With HSE, we obtain for melilite-type ZnBa2Ge2O7 a calculated energy gap of 5.04 eV.
Calculations on D022-Ga3Ti [I4/mmm] with r²SCAN yield an elastic shear modulus of 84 GPa and a Young's modulus of elasticity of 202 GPa.
Calculations on the (310) surface of Sr3Ag4Ga4 [Immm] with r²SCAN yield a surface formation energy of 0.75 J m-2.
Experimentally, CaMg2Sb2 (P-3m1) has a density of 3.95 g/cm³ (Al2CaSi2 type, direct density measurement). With HSE, we obtain for CaMg2Sb2 [P-3m1] a calculated smallest direct gap of 2.05 eV, a calculated band gap in the presence of spin-orbit coupling of 1.15 eV, a density ρ of 3.88 g/cc and an energy above the lowest-energy combination of other phases of -95 meV per atom.